Calculated properties

## Fe13Mn3 [Amm2]
r2SCAN results
density: 7.65 g/cm³
energy above competing phases: 76 meV/atom
cohesive energy: 4.32 eV/atom
states at Fermi level: 0.73 per eV per atom